Compound & Symmetry & Theory & Result & observed \\
\hline
AlGdMgO$_{4}$ & Pmc2$_{1}$ & DFT (r2SCAN) & formation energy -3.3 eV atom⁻¹ & - \\
beta-Mn2V2O7 & C2/m & r2SCAN+U & density 3.84 g/cm³; formation energy ΔE$_{cp}$ relative to the most competing phases -16 meV/atom & density = 3.8 g/cm³ (thortveitite type, X-ray) \\
N$_{7}$Sc$_{5}$ & P4/mmm & r2SCAN+rVV10 & formation energy -1.8 eV atom⁻¹ & - \\
Ge$_{2}$I$_{6}$Zn & P$\bar{3}$m1 & DFT (r2SCAN) & density 4.94 g/cm³; formation energy ΔE$_{cp}$ relative to the most competing phases 50 meV/atom; atomisation energy per atom 2.25 eV atom⁻¹ & - \\